Simulation summary

Crystal	Space group	System	Theory	Remark	Result	measured
WSSe	P-3m1, no. 164	+3% isotropic strain within the (0001) plane	PBE+D3(BJ)	-	a 3.312 Å; lattice parameter c 12.34 Å; density ρ 8.350 g cm⁻³; nearest-neighbor distance averaged over all atoms 2.473 Å; shortest bond length from W to its first coordination sphere 2.435 Å; longest W bond length in the first coordination shell 2.549 Å	-
Li2PdI6	I4/mmm, no. 139	1 GPa	PBE	doubtful	longest I bond length in the first coordination shell 2.991 Å	-
TiVO4	Pc	+1.5% uniaxial strain along [001]	LDA+U	-	net spin moment 0.17 μB/atom	-
copper(I) oxide	Pn-3m, no. 224	-	PBEsol	-	compression modulus 130 GPa	bulk modulus 105.7 GPa (Cu2O type, 293 K, adiabatic, Hill average from single-crystal elastic constants, ultrasonic pulse)
CuSiP2	I-42d, no. 122	-	PBE	-	volume per atom 18.2 Å³/atom	-
ZrSi2O6	C222, no. 21	[100] axis strained by +2%, remaining dimensions unchanged	rigid-ion Morse (force field)	-	elastic strain energy 3.299 meV atom⁻¹; uniaxial tensile stress (negative in compression) 2.957 GPa	-
Pd3Ge	Pm-3m, no. 221	-	PBE	doubtful	density of states within about 0.2 eV of the Fermi energy 0.279 states/eV per atom	-
ordered HgS0.5Se0.5	P-4m2, no. 115	-	PBEsol	-	VRH shear modulus G 14.30 GPa; E_VRH 39.50 GPa; C11 81.05 GPa; C12 35.03 GPa; C13 50.22 GPa; C33 65.87 GPa	-